Compound  System  Theory  Remark  (0/-1) charge transition level above the VBM of 4H-SiC [eV]
near-interface V_O–N complex for SiO2 on polar-face 4H-SiC  0.9 Å into the amorphous SiO2 from interface 1, the Si face, (0001), of 4H-SiC against SiO2  HISS  one site in one model; the same calculation in HSE06 missed its lab check  1.48